trigonal K₂IrCuH₆ [P-3m1] | r2SCAN + SOC | SOC-induced valence-band spin splitting 0.00 meV | α (VB spin splitting) 0.00 eV Å | conduction-band spin splitting Δc 0.00 meV | spin-splitting parameter α of the conduction band 0.00 eV Å
K4SnSb2F14 [P-1] | r2SCAN + SOC | SOC-induced valence-band spin splitting 0.00 meV | α (VB spin splitting) 0.00 eV Å | conduction-band spin splitting Δc 0.00 meV | spin-splitting parameter α of the conduction band 0.00 eV Å
GaSb4F13 [I-4] | r2SCAN + SOC | SOC-induced valence-band spin splitting 0.00 meV | conduction-band spin splitting Δc 0.00 meV | spin-splitting parameter α of the conduction band 0.11 eV Å
Mg3Al2Se6 [R3] | r2SCAN + SOC | SOC-induced valence-band spin splitting 21 meV | conduction-band spin splitting Δc 0.00 meV
monoclinic CuAl₅Se₈ [C2] | r2SCAN + SOC | SOC-induced valence-band spin splitting 0.00 meV | α (VB spin splitting) 0.07 eV Å | conduction-band spin splitting Δc 0.00 meV | spin-splitting parameter α of the conduction band 0.10 eV Å
tetragonal KNa₂AsO₄ [I-42m] | r2SCAN + SOC | SOC-induced valence-band spin splitting 1 meV | conduction-band spin splitting Δc 0.00 meV
trigonal Rb₂Y₂Te₃Se [P3m1] | r2SCAN + SOC | SOC-induced valence-band spin splitting 0.00 meV | conduction-band spin splitting Δc 0.00 meV
rhombohedral Ba₃Al₃As₅ [R-3c] | r2SCAN + SOC | SOC-induced valence-band spin splitting 0.00 meV | α (VB spin splitting) 0.00 eV Å | conduction-band spin splitting Δc 0.00 meV | spin-splitting parameter α of the conduction band 0.00 eV Å
hexagonal CdTe [P6₃/m] | r2SCAN + SOC | SOC-induced valence-band spin splitting 0.00 meV | α (VB spin splitting) 0.00 eV Å | conduction-band spin splitting Δc 0.00 meV | spin-splitting parameter α of the conduction band 0.00 eV Å
cubic Cs₂YInI₆ [Fm-3m] | r2SCAN + SOC | SOC-induced valence-band spin splitting 0.00 meV | α (VB spin splitting) 0.00 eV Å | conduction-band spin splitting Δc 0.00 meV | spin-splitting parameter α of the conduction band 0.00 eV Å
Rb2NaLiSe2 [Ibam] | r2SCAN + SOC | SOC-induced valence-band spin splitting 0.00 meV | α (VB spin splitting) 0.00 eV Å | conduction-band spin splitting Δc 0.00 meV | spin-splitting parameter α of the conduction band 0.00 eV Å
RaSrMgP2 [Cmc21] | r2SCAN + SOC | SOC-induced valence-band spin splitting 16 meV | α (VB spin splitting) 0.32 eV Å | conduction-band spin splitting Δc 0.00 meV
tetragonal ordered Cs₀.₈K₀.₂F [I4/m] | r2SCAN + SOC | SOC-induced valence-band spin splitting 0.00 meV | α (VB spin splitting) 0.00 eV Å | conduction-band spin splitting Δc 0.00 meV | spin-splitting parameter α of the conduction band 0.00 eV Å
trigonal SrMgHgF₆ [P-31c] | r2SCAN + SOC | SOC-induced valence-band spin splitting 0.00 meV | α (VB spin splitting) 0.00 eV Å | conduction-band spin splitting Δc 0.00 meV | spin-splitting parameter α of the conduction band 0.00 eV Å
Sr2CdZrS5 [Cmc21] | r2SCAN + SOC | SOC-induced valence-band spin splitting 0.00 meV | α (VB spin splitting) 0.05 eV Å | conduction-band spin splitting Δc 0.00 meV
triclinic Na₂LiIBr₆ [P1] | r2SCAN + SOC | SOC-induced valence-band spin splitting 17 meV | α (VB spin splitting) 0.20 eV Å | conduction-band spin splitting Δc 19 meV
rhombohedral SrAg₂HgBr₆ [R3] | r2SCAN + SOC | SOC-induced valence-band spin splitting 0.00 meV | α (VB spin splitting) 0.10 eV Å | conduction-band spin splitting Δc 0.00 meV
RbTlCr2O8 [P-3] | r2SCAN + SOC | SOC-induced valence-band spin splitting 0.00 meV | α (VB spin splitting) 0.00 eV Å | conduction-band spin splitting Δc 0.00 meV | spin-splitting parameter α of the conduction band 0.00 eV Å
Ca2LuSbO6 [C2/m] | r2SCAN + SOC | SOC-induced valence-band spin splitting 0.00 meV | α (VB spin splitting) 0.00 eV Å | conduction-band spin splitting Δc 0.00 meV | spin-splitting parameter α of the conduction band 0.00 eV Å
orthorhombic KClO₄ [Pnma] | r2SCAN + SOC | SOC-induced valence-band spin splitting 0.00 meV | α (VB spin splitting) 0.00 eV Å | conduction-band spin splitting Δc 0.00 meV | spin-splitting parameter α of the conduction band 0.00 eV Å
rhombohedral Sr₂AuN [R3m] | r2SCAN + SOC | SOC-induced valence-band spin splitting 13 meV | conduction-band spin splitting Δc 30 meV | spin-splitting parameter α of the conduction band 0.43 eV Å
BiInS2 [P21/m] | r2SCAN + SOC | SOC-induced valence-band spin splitting 0.00 meV | α (VB spin splitting) 0.00 eV Å | conduction-band spin splitting Δc 0.00 meV | spin-splitting parameter α of the conduction band 0.00 eV Å
triclinic C₂₂H₂₂Ag₂N₈O₆S₂ [P-1] | r2SCAN + SOC | SOC-induced valence-band spin splitting 0.00 meV | α (VB spin splitting) 0.00 eV Å | conduction-band spin splitting Δc 0.00 meV | spin-splitting parameter α of the conduction band 0.00 eV Å
monoclinic ordered BaTe₀.₇₅S₀.₂₅ [P2/c] | r2SCAN + SOC | SOC-induced valence-band spin splitting 0.00 meV | α (VB spin splitting) 0.00 eV Å | conduction-band spin splitting Δc 0.00 meV | spin-splitting parameter α of the conduction band 0.00 eV Å
BaMoN3 [C2/m] | r2SCAN + SOC | SOC-induced valence-band spin splitting 0.00 meV | α (VB spin splitting) 0.00 eV Å | conduction-band spin splitting Δc 0.00 meV | spin-splitting parameter α of the conduction band 0.00 eV Å
monoclinic CsKNaCl₃ [P2₁/m] | r2SCAN + SOC | SOC-induced valence-band spin splitting 0.00 meV | α (VB spin splitting) 0.00 eV Å | conduction-band spin splitting Δc 0.00 meV | spin-splitting parameter α of the conduction band 0.00 eV Å
PH4I [P4/nmm] | r2SCAN + SOC | SOC-induced valence-band spin splitting 0.00 meV | α (VB spin splitting) 0.00 eV Å | conduction-band spin splitting Δc 0.00 meV | spin-splitting parameter α of the conduction band 0.00 eV Å
monoclinic RbAg₂Br₂Cl [P2₁/m] | r2SCAN + SOC | SOC-induced valence-band spin splitting 0.00 meV | α (VB spin splitting) 0.00 eV Å | conduction-band spin splitting Δc 0.00 meV | spin-splitting parameter α of the conduction band 0.00 eV Å
beta′-MoO₃ | r2SCAN + SOC | SOC-induced valence-band spin splitting 0.00 meV | α (VB spin splitting) 0.00 eV Å | conduction-band spin splitting Δc 0.00 meV | spin-splitting parameter α of the conduction band 0.00 eV Å
Ba3CdNb2O9 [P-3m1] | r2SCAN + SOC | SOC-induced valence-band spin splitting 0.00 meV | α (VB spin splitting) 0.00 eV Å | conduction-band spin splitting Δc 0.00 meV | spin-splitting parameter α of the conduction band 0.00 eV Å
monoclinic SbSCl₉ [C2/m] | r2SCAN + SOC | SOC-induced valence-band spin splitting 0.00 meV | α (VB spin splitting) 0.00 eV Å | conduction-band spin splitting Δc 0.00 meV | spin-splitting parameter α of the conduction band 0.00 eV Å
trigonal InZrTaO₆ [P-31c] | r2SCAN + SOC | SOC-induced valence-band spin splitting 0.00 meV | α (VB spin splitting) 0.00 eV Å | conduction-band spin splitting Δc 0.00 meV | spin-splitting parameter α of the conduction band 0.00 eV Å